Computed values

ωB97M-V//r2SCAN+rVV10 run on pyrrole adsorbed on amorphous SiO2 with 2.1 OSiMe3 and 2.1 OH per nm², coverage 0.69 per nm², intact (remark: not checked against measurements; distant slab atoms move, so it may depend on the cell's size; one small patch, and a learned potential made the glass; the surface is metastable, as it has a lower form) finished: adsorption energy (negative if bound) = -0.64 eV
r2SCAN+rVV10 run on hydroxylated monoclinic HfO2(001), with 7.6 bridging OH per nm², N atom (in C6H18HfN3; bonded to 2 C and Hf; one of 2 alike) of the adsorbed product of the step O-H* + Hf(NMe2)4 → O-Hf(NMe2)3* + HNMe2, coverage 0.95 per nm² (remark: the product may have lower forms) finished: shortest bond length N-C = 1.44 Å, longest bond length N-C = 1.45 Å, bond length N-Hf = 2.07 Å, height above the adsorbate-free surface's top heavy atom = 2.6 Å
RPBE on r2SCAN geometries run on Nb atom inserted into amorphous TiN, largest interstitial voids as initial sites, relaxed, arithmetic mean over sites (remark: the same calculation in r2SCAN missed its lab check; a learned potential made the glass; other atoms move most in some hops; some hops don't start from their lowest state; the glass settled further at some sites; single hops understate the barrier to diffusion) finished: barrier of the easiest single hop = 1.81 eV, solution energy at the easiest hop's saddle (against bulk Nb) = 1.77 eV
CCSD(T)//ωB97X-D3(BJ) run on electron-impact fragmentation of Rh(CO)2(NO) gas into the anion Rh(CO)2⁻ and the cation NO⁺ (remark: not checked against measurements; some of this molecule's thresholds have a large triples correction) finished: thermochemical threshold energy at 0 K = 9.07 eV
rev-vdW-DF2//r2SCAN+rVV10 run on β-Si3N4(0001) with OH and NH coverages of 6.0 and 6.0 nm⁻², etch step (*N)2SiF2 + HF(g) + NH3(g) → (*N)SiF3 + *NH + NH3(g) (HF breaking the Si-N back bond, with NH3 as the proton's relay; once the site has reacted with 1 HF; the site also has a dative bond to *NH2), 1.50 nm² surface cell (remark: not checked against measurements; a lower adsorbed state, with the proton already passed, may exist; a proton is already shared or passed in the adsorbed state; the surface is metastable, as it has a lower form) finished: co-adsorption energy of both molecules before reaction (negative if bound) = -1.73 eV
one-shot HSE06 on r2SCAN+rVV10 orbitals and geometries run on 8-cation-layer unsupported (100) slab of anatase TiO2 (space group I41/amd), clean slab (remark: not checked against measurements) finished: surface energy (mean of both faces) = 0.7 J/m²
r2SCAN meta-GGA run on amorphous InGaZnO4, O atom (bonded to 1 In, 1 Ga and 1 Zn; 3.57 Å from the defect) at interstitial H (charge -1; as a hydroxyl; nearest metals Ga at 2.3 Å, Ga at 2.5 Å, Zn at 2.8 Å, In at 2.9 Å and In at 3.0 Å) (remark: such values missed their lab check; a learned potential made the glass; it may ionize in a larger cell; metals trap two of the electrons, and in HSE06 such forms are almost never as stable as charge +1; includes a lasting rearrangement of the glass) finished: quadrupole coupling C_Q of ¹⁷O = 4.37 MHz, field-gradient asymmetry η = 0.62
DFT (PBEsol) run on wurtzite ZnO with Na on 16.7% of the cation sites and Al on 16.7% of the cation sites, stress-free, one quasi-random Zn32Na8Al8O48 cell (remark: not checked against measurements) finished: lattice constant a = 3.262 Å, lattice constant c = 5.200 Å